Simulation summary

Calculations on ordered Ge₁.₅Si₁.₅N₄ in C2, No. 5 (under biaxial strain of -1.2% in the (010) plane) with DFT (PBE) yield a theoretical band gap of 2.84 eV.